## Al5Co2MnNi2 in P4/mmm, No. 123
MACE-MPA-0 (machine-learned potential) results
bulk elastic modulus: 153 GPa

## NbAs2 (niobium diarsenide) in I4/mmm, No. 139
DFT (PBEsol) results
bulk elastic modulus: 154 GPa

## hcp copper
MACE-MPA-0 (machine-learned potential) results
bulk elastic modulus: 130 GPa
experiment: Cu (Fm-3m): bulk modulus 140 GPa (293 K, soft)

## InSbSe3 in R3m, No. 160
PBE+D3(BJ) results
bulk elastic modulus: 38 GPa

## Ba2AlTaO6 (barium aluminum tantalate) in Fm-3m, No. 225
DFT (PBEsol) results
bulk elastic modulus: 176 GPa

## HgInGaSe4 in Aem2, No. 39
PET-OMat-S (machine-learned potential) results
bulk elastic modulus: 27 GPa

## HfW2N3 in P-3m1, No. 164
PET-OMAD-S (machine-learned potential) results
bulk elastic modulus: 355 GPa

## hcp elemental thallium
DFT (PBEsol) results
bulk elastic modulus: 36 GPa
experiment: bulk modulus 36.6 GPa (piston-cylinder compression)